{"formula": "SnHgBe2Te4", "sg": "P3m1", "xc": "r2SCAN meta-GGA", "remark": "without LO-TO splitting", "ω_max(Γ) [cm^-1]": 429}
{"formula": "In7P2As2Sb3", "sg": "I-4m2", "xc": "PET-MAD-S 1.6 (machine-learned potential)", "elastic constant C44 [GPa]": 32.90, "Voigt-Reuss-Hill Poisson ratio ν_VRH": 0.297, "empirically estimated Vickers hardness [GPa]": 3.682, "longitudinal sound speed in the polycrystalline material [km s⁻¹]": 3.951, "polycrystalline shear wave velocity [km s⁻¹]": 2.122, "Debye temperature from elastic wave velocities [K]": 226.4}
{"formula": "Fr2MnI2Cl4", "sg": "I4/mmm", "xc": "LAK", "remark": "doubtful: it includes the strain energy of another functional's geometry", "formation energy per atom [eV per atom]": -1.60}
{"formula": "Sb4Se4TeS", "sg": "P2/m", "case": "(001)-plane biaxial strain: -1.5%, cell clamped out of plane", "xc": "r2SCAN+D3(BJ)", "calculated band gap [eV]": 0.19}
{"formula": "MoIr2 intermetallic", "sg": "Cmcm", "xc": "optB88-vdW", "V/N [Å³ per atom]": 14.9}
{"formula": "C5P4", "sg": "R3c", "case": "P = 1.5 GPa", "xc": "r2SCAN+D3(BJ)", "V/N [Å³ per atom]": 18.6}
{"formula": "Zr2FeHg intermetallic", "sg": "P4/mmm", "xc": "MN12-SX", "density of states within about 0.2 eV of the Fermi energy [states/eV per atom]": 0.362, "spin polarisation near the Fermi level [%]": 16.21, "largest atomic spin magnetic moment [Bohr magnetons]": 2.413}
{"formula": "AlIn2Se2S2", "sg": "C2/m", "xc": "DFT-LDA", "remark": "doubtful: it includes the strain energy of another functional's geometry", "formation energy per atom [eV per atom]": -0.65}